DFT results

We ran r2SCAN+rVV10 on the reaction O-H* + Hf(OiPr)4 → O-Hf(OiPr)3* + iPrOH (Hf(OiPr)4 = tetraisopropoxohafnium) at a full inhibitor layer of aniline (bound by aniline + OH* → C6H6N* + H2O; 4.2 per nm²) on amorphous HfO2 surface with an OH density of 6.7 nm⁻² (simulation cell cross-section 1.19 nm²) (remark: a surface atom is drawn up, over an unknown barrier; an unconfirmed saddle; one patch of a glass that a learned potential made) and found that its shorter reacting H-O distance at the transition state is 1.19 Å, its longer reacting H-O distance at the transition state is 1.24 Å, its shorter reacting Hf-O distance at the transition state is 2.13 Å and its longer reacting Hf-O distance at the transition state is 2.28 Å.